CdBr2, sheet, two layers, parallel, Br over Br
functional: HSE06 hybrid DFT
calculated smallest direct gap: 4.327 eV

gallium monosulfide (GaS), 2D slab, two layers, parallel, S over S
functional: PBE+D3(BJ)
calculated smallest direct gap: 2.340 eV

tungsten disulphide (WS2), 2D slab, two layers, turned 180°, S over S
functional: PBE+D3(BJ)
calculated smallest direct gap: 1.936 eV

indium(II) telluride (InTe), 2D slab, two layers, parallel, Te over Te
functional: HSE06@PBE
calculated smallest direct gap: 1.882 eV

InGaSSe, sheet, two layers, turned 180°, S over Se
functional: HSE06@PBE
calculated smallest direct gap: 2.138 eV

gallium(II) selenide (GaSe), 2D slab, two layers, turned 180°, Se over Se
functional: HSE06 hybrid DFT
calculated smallest direct gap: 2.713 eV

GeBrI, 2D slab, two layers, parallel, I over Ge
functional: DFT (PBE)
calculated smallest direct gap: 2.254 eV

BiSbSe2Te, 2D slab, two layers, parallel, Se over Te
functional: HSE06 hybrid DFT
calculated smallest direct gap: 1.088 eV